Calculated properties

La₂CoSn₄ (space group Amm2, orthorhombic)
functional: r2SCAN
occupation n_5s per Sn atom: 1.4
mean energy of the filled tin 5s states measured from the Fermi level: -7.31 eV
occupation n_5p per Sn atom: 2.7
mean energy of the filled tin 5p states measured from the Fermi level: -2.36 eV

La₂AuSb₄ (space group P4̄m2, tetragonal)
functional: r2SCAN+rVV10
calculated energy gap: 0.00 eV